Calculated properties

Formula	Symmetry	System	Theory	Result
lithium cerium silicide Li₄CeSi₂	R3̄m	temperature: 300	scattering in proportion to the density of states in r2SCAN with spin-orbit coupling	Seebeck coefficient without doping at 300 K, with scattering in proportion to the density of states 357 μV/K
lithium promethium copper arsenide LiPmCu₂As₂	P3̄m1	-	scattering in proportion to the density of states in r2SCAN with spin-orbit coupling	Seebeck coefficient without doping at 300 K, with scattering in proportion to the density of states -5 μV/K; Seebeck coefficient with 10²⁰ electrons per cm³ at 300 K, with scattering in proportion to the density of states -4 μV/K; Seebeck coefficient with 10²⁰ holes per cm³ at 300 K, with scattering in proportion to the density of states -5 μV/K
Li-Tb-Al compound Li₂TbAl	Fm3̄m	temperature: 300	scattering in proportion to the density of states in PBEsol with spin-orbit coupling	Seebeck coefficient without doping at 300 K, with scattering in proportion to the density of states -31 μV/K
Nb2BeBP	P-6m2	temperature: 300	scattering in proportion to the density of states in r2SCAN with spin-orbit coupling	Seebeck coefficient without doping at 300 K, with scattering in proportion to the density of states 0 μV/K